Calculated properties

HfZr2MoN4 (P-6m2) by LDA → volume 11.0 Å³/atom